Computed values

LDA on r2SCAN geometries gives slip by 1/3[1-100] on (0001) in Ru (P63/mmc) (remark: not checked against measurements) an unstable stacking energy, atoms relaxed only perpendicular to the fault plane of 1086 mJ/m² and a γ-surface energy at the full slip vector, atoms relaxed only perpendicular to the slip plane of 687 mJ/m².
PBEsol on r2SCAN geometries gives slip by 1/6[11-2] on (111) in carbon (C) (Fd-3m) (in the glide set, under 2% compressive biaxial strain in the plane) (remark: not checked against measurements) an unstable stacking energy, atoms relaxed only perpendicular to the fault plane of 6223 mJ/m² and a γ-surface energy at the full slip vector, atoms relaxed only perpendicular to the slip plane of 133 mJ/m².
r²SCAN gives slip by 1/2[1-10] on (111) in titanium(IV) carbide (TiC) (Fm-3m) (remark: not checked against measurements) an unstable stacking fault energy γ_usf with in-plane relaxation also allowed of 2934 mJ/m² and a u_max/u_slip on the γ-line, relaxed both normal to the plane and sideways of 0.5.
LDA on r2SCAN geometries gives slip by 1/2[1-10] on (111) in boron nitride (BN) (F-43m) (in the shuffle set, under 3% compressive strain along the plane's normal, counting the work against that constant stress) (remark: not checked against measurements) an unstable stacking energy, atoms relaxed only perpendicular to the fault plane of 8090 mJ/m².
PBEsol on r2SCAN geometries gives slip by 1/3[-1-123] on (11-22) in beryllium monoxide (BeO) (P63mc) (between atomic planes 0.86 Å apart) (remark: not checked against measurements) an unstable stacking fault energy γ_usf with in-plane relaxation also allowed of 2935 mJ/m².
LDA on r2SCAN geometries predicts that slip by 1/2[11-1] on (112) in TiRu (Pm-3m) (remark: not checked against measurements) has an unstable stacking energy, atoms relaxed only perpendicular to the fault plane of 1728 mJ/m² and a γ-surface energy at the full slip vector, atoms relaxed only perpendicular to the slip plane of 1438 mJ/m².
LDA on r2SCAN geometries predicts that slip by 1/3[1-100] on (0001) in Os (P63/mmc) (under 2% compressive biaxial strain in the plane) (remark: not checked against measurements) has an unstable stacking energy, atoms relaxed only perpendicular to the fault plane of 1334 mJ/m² and a γ-surface energy at the full slip vector, atoms relaxed only perpendicular to the slip plane of 708 mJ/m².
r²SCAN gives slip by 1/2[1-10] on (111) in elemental silicon (Si) (Fd-3m) (in the shuffle set, under 3% compressive strain along the plane's normal, counting the work against that constant stress) (remark: not checked against measurements) an unstable stacking fault energy γ_usf with in-plane relaxation also allowed of 1676 mJ/m² and a u_max/u_slip on the γ-line, relaxed both normal to the plane and sideways of 0.5.
HSE06 on r2SCAN geometries gives slip by 1/2[1-10] on (110) in gallium monophosphide (GaP) (F-43m) (remark: not checked against measurements) an unstable stacking fault energy γ_usf with in-plane relaxation also allowed of 1675 mJ/m².
PBEsol on r2SCAN geometries gives slip by [0001] on (10-10) in carborundum (SiC) (P63mc) (between atomic planes 1.78 Å apart) (remark: not checked against measurements) an unstable stacking energy, atoms relaxed only perpendicular to the fault plane of 4355 mJ/m².
LDA on r2SCAN geometries gives slip by 1/2[110] on (001) in PdCu3 (Pm-3m) (between atomic planes 1.84 Å apart) (remark: not checked against measurements) an unstable stacking energy, atoms relaxed only perpendicular to the fault plane of 927 mJ/m² and a γ-surface energy at the full slip vector, atoms relaxed only perpendicular to the slip plane of -47.0 mJ/m².
r²SCAN predicts that slip by 1/6[11-2] on (111) in copper (Cu) (Fm-3m) (under 3% tensile strain along the plane's normal, counting the work against that constant stress) (remark: not checked against measurements) has an unstable stacking energy, atoms relaxed only perpendicular to the fault plane of 146 mJ/m², a fraction of the full slip at which the generalized stacking fault energy peaks, relaxed only along the normal of 0.53, a τ_max (relaxed only along the normal) of 2.95 GPa and a γ-surface energy at the full slip vector, atoms relaxed only perpendicular to the slip plane of 39.5 mJ/m².
r²SCAN gives slip by [001] on (110) in PdCu (Pm-3m) (remark: not checked against measurements) an unstable stacking energy, atoms relaxed only perpendicular to the fault plane of 953 mJ/m², a fraction of the full slip at which the generalized stacking fault energy peaks, relaxed only along the normal of 0.5 and a τ_max (relaxed only along the normal) of 10.74 GPa.
HSE06 on r2SCAN geometries gives slip by 1/2[1-10] on (111) in cadmium(II) telluride (CdTe) (F-43m) (in the shuffle set) (remark: not checked against measurements) an unstable stacking fault energy γ_usf with in-plane relaxation also allowed of 447 mJ/m².
PBEsol on r2SCAN geometries gives slip by [001] on (110) in elemental tantalum (Ta) (Im-3m) (remark: not checked against measurements) an unstable stacking energy, atoms relaxed only perpendicular to the fault plane of 1713 mJ/m².
RPBE on r2SCAN geometries predicts that slip by 1/3[2-1-10] on (0001) in zirconium (Zr) (P63/mmc) (remark: not checked against measurements; the true top may lie between two points) has an unstable stacking fault energy γ_usf with in-plane relaxation also allowed of 288 mJ/m².